r2SCAN+U+rVV10 gives the (001) facet of monoclinic Rb2WBr6 (C2/m) (RbBr3 termination above W) an on-site magnetic moment μ of the outermost W atoms of 1.39 μ_B.
r2SCAN+U predicts that the (11-20) facet of rhombohedral Rb3Cr(OH)6 (R-3c) (2 Rb termination above 2 O) has an on-site magnetic moment μ of the outermost Cr atoms of 2.48 μ_B.